Simulation summary

Al₃Co (No. 136), lattice fixed to that of CoGa₃; PBE; density of states within about 0.4 eV of the Fermi energy: 0.352 states/eV per atom